Simulation summary

Al1 Ga3 N4 in P3m1, neutral Al monovacancy, supercell of 32 atoms
functional: r²SCAN
average outward displacement of the defect's nearest neighbors: 0.236 Å
max. displacement of host atoms: 0.259 Å

La1 Li1 P2 Sn1 in Pmmm, neutral P monovacancy, supercell of 30 atoms
functional: GGA-PBEsol
average outward displacement of the defect's nearest neighbors: -0.321 Å
max. displacement of host atoms: 0.321 Å

As5 Ga6 Sb1 in P1, neutral Sb-on-As antisite defect (site 3 of 5), supercell of 24 atoms
functional: r²SCAN
average outward displacement of the defect's nearest neighbors: 0.110 Å
max. displacement of host atoms: 0.132 Å

Ga1 In1 N2 in P3m1, neutral N monovacancy (site 2 of 6), supercell of 36 atoms
functional: GGA-PBEsol
average outward displacement of the defect's nearest neighbors: -0.064 Å
max. displacement of host atoms: 0.196 Å

CsScBr2Cl in Cmmm, neutral Sc vacancy, under +2.25% of biaxial strain in the (110) plane, 30-atom cell
functional: GGA-PBEsol
average outward displacement of the defect's nearest neighbors: 0.128 Å
max. displacement of host atoms: 0.204 Å

Ge5 N8 Si1 in Pm, neutral Ge monovacancy (site 1 of 5), supercell of 28 atoms
functional: GGA-PBEsol
average outward displacement of the defect's nearest neighbors: 0.010 Å
max. displacement of host atoms: 0.216 Å

Al1 B1 N2 in P3m1, neutral N monovacancy (next to 1 Al and 3 B), supercell of 36 atoms
functional: GGA-PBEsol
average outward displacement of the defect's nearest neighbors: 0.093 Å
max. displacement of host atoms: 0.389 Å

As1 In1 Pd5 in P4/mmm, neutral Pd-on-As antisite defect, supercell of 28 atoms
functional: GGA-PBEsol
average outward displacement of the defect's nearest neighbors: 0.082 Å
max. displacement of host atoms: 0.084 Å

In1 P4 Y3 in Pm-3m, neutral P monovacancy (next to 6 Y), supercell of 32 atoms
functional: r²SCAN
average outward displacement of the defect's nearest neighbors: 0.060 Å
max. displacement of host atoms: 0.060 Å

WMoSSe3 in P3m1, neutral Mo-on-Se antisite (site 3 of 6), 36-atom cell
functional: rev-vdW-DF2
average outward displacement of the defect's nearest neighbors: -0.145 Å
max. displacement of host atoms: 0.147 Å

Cu2CdGeTe4 in C2, neutral Te vacancy (site 1 of 2), under +0.75% of biaxial strain in the (110) plane, 32-atom cell
functional: GGA-PBE
average outward displacement of the defect's nearest neighbors: 0.380 Å
max. displacement of host atoms: 0.685 Å

C1 N1 Ti2 in P4/mmm, neutral Ti monovacancy (next to 4 C and 2 N), (001)-oriented, in-plane biaxial strain of +1%, supercell size 32 atoms
functional: GGA-PBEsol
average outward displacement of the defect's nearest neighbors: 0.056 Å
max. displacement of host atoms: 0.071 Å

Ge4 S1 Se2 Te1 in R3m, neutral Ge monovacancy (site 4 of 4), supercell of 32 atoms
functional: GGA-PBE
average outward displacement of the defect's nearest neighbors: 0.103 Å
max. displacement of host atoms: 0.459 Å

B1 H8 Na1 O7 in P-1, neutral H monovacancy (site 2 of 8), supercell of 34 atoms
functional: PBE+D3(BJ)
average outward displacement of the defect's nearest neighbors: -0.273 Å
max. displacement of host atoms: 0.565 Å

HgZn3S3Se in P3m1, neutral S-on-Se antisite, 32-atom cell
functional: GGA-PBEsol
average outward displacement of the defect's nearest neighbors: -0.081 Å
max. displacement of host atoms: 0.101 Å

InGaAl2N4 in I-4, neutral Ga-on-In antisite, 32-atom cell
functional: GGA-PBE
average outward displacement of the defect's nearest neighbors: -0.137 Å
max. displacement of host atoms: 0.139 Å

SnGe3Si2N8 in Imm2, neutral Sn-on-Si antisite, 28-atom cell
functional: r²SCAN
average outward displacement of the defect's nearest neighbors: 0.171 Å
max. displacement of host atoms: 0.216 Å

Al4AsSb3 in Cm, neutral Sb-on-As antisite, 32-atom cell
functional: GGA-PBEsol
average outward displacement of the defect's nearest neighbors: 0.151 Å
max. displacement of host atoms: 0.157 Å

Ti3CN2 in P-3m1, neutral Ti vacancy (next to 3 C and 3 N), 24-atom cell
functional: GGA-PBE
average outward displacement of the defect's nearest neighbors: 0.068 Å
max. displacement of host atoms: 0.096 Å

ZnInGaO4 in R3m, neutral Ga vacancy, 28-atom cell
functional: GGA-PBEsol
average outward displacement of the defect's nearest neighbors: 0.169 Å
max. displacement of host atoms: 0.429 Å

tetragonal ZrOS in P4/nmm, neutral S vacancy, 48-atom cell
functional: GGA-PBE
average outward displacement of the defect's nearest neighbors: -0.045 Å
max. displacement of host atoms: 0.111 Å

Al1 Ga1 In2 Sb4 in P-4m2, neutral Ga-on-Sb antisite defect (next to 2 Ga and 2 In), supercell of 32 atoms
functional: GGA-PBE
average outward displacement of the defect's nearest neighbors: -0.142 Å
max. displacement of host atoms: 0.196 Å

As1 In2 P1 in Pmm2, neutral As monovacancy, +1% biaxial strain in the (100) plane (cubic {110}), 32-atom supercell
functional: LDA
average outward displacement of the defect's nearest neighbors: -0.328 Å
max. displacement of host atoms: 0.474 Å

Cd5 S2 Se4 Zn1 in P3m1, neutral Se-on-S antisite defect (site 2 of 2), supercell of 36 atoms
functional: r²SCAN
average outward displacement of the defect's nearest neighbors: 0.085 Å
max. displacement of host atoms: 0.089 Å

SnGe2SiO8 in Cmmm, neutral O vacancy (next to 1 Ge, 1 Si and 1 Sn), 24-atom cell
functional: r²SCAN
average outward displacement of the defect's nearest neighbors: -0.064 Å
max. displacement of host atoms: 0.468 Å

VTaNbC3 in P3m1, neutral V vacancy, 24-atom cell
functional: r²SCAN
average outward displacement of the defect's nearest neighbors: 0.054 Å
max. displacement of host atoms: 0.120 Å

RbAu4In6 in P-6m2, neutral In vacancy (11-fold site), 33-atom cell
functional: r²SCAN
average outward displacement of the defect's nearest neighbors: -0.055 Å
max. displacement of host atoms: 0.191 Å

K2 S6 Sb2 Zr1 in P-3, neutral Sb monovacancy, supercell of 33 atoms
functional: GGA-PBEsol
average outward displacement of the defect's nearest neighbors: 0.272 Å
max. displacement of host atoms: 0.543 Å

Al1 Ga2 N3 in P3m1, neutral Ga monovacancy (site 1 of 4), supercell of 48 atoms
functional: GGA-PBEsol
average outward displacement of the defect's nearest neighbors: 0.189 Å
max. displacement of host atoms: 0.239 Å

In5GaP6 in P3m1, neutral Ga-on-In antisite (site 3 of 5), 36-atom cell
functional: GGA-PBE
average outward displacement of the defect's nearest neighbors: -0.137 Å
max. displacement of host atoms: 0.160 Å

Hf3Nb2Ga3 in P63/mcm, neutral Nb-on-Ga antisite, 32-atom cell
functional: LDA
average outward displacement of the defect's nearest neighbors: 0.005 Å
max. displacement of host atoms: 0.288 Å

TiMoCoAl5 in P4/mmm, neutral Co-on-Al antisite (next to 8 Al and 4 Mo), 32-atom cell
functional: GGA-PBE
average outward displacement of the defect's nearest neighbors: -0.032 Å
max. displacement of host atoms: 0.072 Å